Calculated properties

crystal	symmetry	case	functional	remark	E_surf [J m⁻²]
trigonal HfTaNb	P3m1	(11-20) surface, film thickness 11.7 Å	r2SCAN+SOC	doubtful: it includes the strain energy of another functional's geometry	2.21